First-principles data

1. In2Se (space group Cmcm), (001) surface, 6.0 Å film: r2SCAN DOS within ~0.2 eV of E_F 0.354 states/eV per atom
2. SiTaW (space group No. 46), (0 1 0) face, 9.0 Å slab: r2SCAN DOS within ~0.2 eV of E_F 0.811 states/eV per atom
3. Co2PdNi3 (space group C2/m), (010) surface, 11.4 Å film: PBEsol DOS within ~0.2 eV of E_F 1.314 states/eV per atom, near-E_F spin polarization -74.27 %, largest atomic spin magnetic moment 2.000 Bohr magnetons
4. GeMn2 (space group No. 194), (10-10) face, 3.6 Å slab: r²SCAN+SOC DOS within ~0.2 eV of E_F 0.707 states/eV per atom, largest atomic spin magnetic moment 3.838 Bohr magnetons, maximum absolute local orbital moment 0.004 Bohr magnetons
5. Au3CaSn3 (space group No. 11), (1 1 0) face, 8.0 Å slab: HSE06 DOS within ~0.2 eV of E_F 0.287 states/eV per atom
6. ScTe2Y2 (space group No. 127): r2SCAN DOS within ~0.2 eV of E_F 0.813 states/eV per atom
7. GaRuV (space group No. 107): TM DOS within ~0.2 eV of E_F 0.497 states/eV per atom, Fermi-surface average of v_F 3.259 10⁵ m/s
8. MnSi2 (space group No. 139), (0 0 1) face, 3.7 Å slab: LDA DOS within ~0.2 eV of E_F 1.153 states/eV per atom, near-E_F spin polarization -2.31 %, largest atomic spin magnetic moment 1.988 Bohr magnetons, magnetocrystalline anisotropy energy (positive for an easy axis) 0.089 meV per atom, MCA energy per film area (positive: easy axis, negative: easy plane) 0.455 mJ/m², orbital magnetic moment μ_L of the most magnetic species 0.013 Bohr magnetons
9. Ag5AuZn6 (space group No. 12), (1 0 0) face, 6.8 Å slab: PBEsol (remark: doubtful: the k-mesh, or the interpolation on it, may be too coarse) DOS within ~0.2 eV of E_F 0.392 states/eV per atom
10. Mg5Pd4Sn (space group No. 123), (1 1 0) face, 4.4 Å slab: HSE06 DOS within ~0.2 eV of E_F 0.311 states/eV per atom
11. Al4CuRh5 (space group No. 123), (1 1 0) face, 6.3 Å slab: r2SCAN DOS within ~0.2 eV of E_F 0.632 states/eV per atom
12. Ge2Ti2V (space group No. 127), (1 0 0) face, 6.5 Å slab: PBEsol DOS within ~0.2 eV of E_F 0.929 states/eV per atom, near-E_F spin polarization -11.21 %, largest atomic spin magnetic moment 1.232 Bohr magnetons